{"formula": "porous organosilicate glass (SiCOH) with two methyl groups to three Si (modelled as Si27C18O45H54)", "case": "reaction Si-CH3 + CH3OH → Si-OCH3 + CH4 of one molecule with one Si-CH3 bond, at one 1.85 Å bond picked for a low product, with the attacked Si bonded to 3 O and 1 C, and the leaving C to 3 H and 1 Si at angles of 111°, 111° and 112° to the bond, with the molecule beside it, before it reacts", "xc": "r²SCAN+rVV10", "remark": "the glass is a bond-switching model", "net Bader charge of the silicon atom under attack [e]": 3.15, "QTAIM charge of the leaving C atom [e]": -0.74, "Bader charge of the molecule-derived O [e]": -1.17, "transferred-H Bader charge [e]": 0.61}
{"formula": "amorphous oxide of In and Ga in the atomic ratio 2:1", "case": "Ga atom (bonded to 4 O; 2.90 Å from the defect) at interstitial H (charge -1; as a hydroxyl; nearest metals In at 2.6 Å, In at 2.6 Å, Ga at 2.8 Å, Ga at 2.9 Å and In at 2.9 Å)", "xc": "r2SCAN", "remark": "such values missed their lab check; a learned potential made the glass; it may ionize in a larger cell; metals trap two of the electrons, and in HSE06 such forms are almost never as stable as charge +1; includes a lasting rearrangement of the glass", "quadrupole interaction constant C_Q of the ⁷¹Ga nucleus [MHz]": 26.0, "asymmetry parameter η of the electric field gradient tensor": 0.22}